Calculated properties

We ran r²SCAN+rVV10 on Ag(111) on ZrC(001) (rock salt structure) and found that its work of separation is 1.69 J/m², its work of adhesion (at most twice the metal's surface energy) is 1.69 J/m², its contact angle is 68.8 degrees and its spacing is 2.42 Å.
We ran r²SCAN+rVV10 on Li₂Te(111)/WSe₂(0001), fit 2 and found that its work of separation is 0.291 J/m², its shortest distance across is 2.90 Å and its interface dipole is -0.103 eV.
When Al(110)/CuAlSe₂(110) is calculated with r²SCAN+rVV10 (remark: this method failed a lab check: work of separation), the work of separation is 0.867 J/m².
We ran r²SCAN+rVV10 on Ag(111)/Ti₂InN(0001) and found that its work of separation is 3.24 J/m², its shortest distance across is 2.61 Å and its contact potential is -0.432 eV.
We ran r²SCAN+rVV10 on InAs(110)/CuGaTe₂(110) and found that its work of separation is 1.17 J/m², its shortest distance across is 2.34 Å and its interface dipole is -0.0822 eV.
When TiN(100)/Bi₂Te₂S(0001), fit 2 is calculated with r²SCAN+rVV10 (remark: this method failed a lab check: work of separation), the work of separation is 0.570 J/m².
When the Al₃Sc(111)/Ti-terminated Ti₂SnC(0001) (211 MAX structure) interface is calculated with r²SCAN+rVV10, the work of separation is 3.55 J/m², the work of adhesion (at most twice the metal's surface energy) is 3.00 J/m², the contact angle is 0 degrees and the spacing is 2.44 Å.
We ran r²SCAN+rVV10 on CuBSe₂(101)/Ba₃GeO(010) and found that its work of separation is 1.22 J/m², its shortest distance across is 1.85 Å and its interface dipole is 1.83 eV.
When Ir(111) on NaF(001) (rock salt structure) is calculated with r²SCAN+rVV10 (remark: this method failed a lab check: a work of adhesion's change between two substrates), the work of separation is 0.430 J/m², the work of adhesion (at most twice the metal's surface energy) is 0.427 J/m² and the contact angle is 149 degrees.
We ran r²SCAN+rVV10 on Pm-3m Sr3SnO(110) on F-43m BN(110) (remark: this method failed a lab check: work of separation) and found that its work of separation is 0.710 J/m².
When hexagonal CdS(0001)A/RbTmS₂(0001), fit 3 is calculated with r²SCAN+rVV10, the work of separation is 0.522 J/m², the shortest distance across is 2.60 Å and the interface dipole is 2.92 eV.
When ZrGe(010)/Bi₂Se₃(0001) is calculated with r²SCAN+rVV10 (remark: this method failed a lab check: work of separation), the work of separation is 1.16 J/m².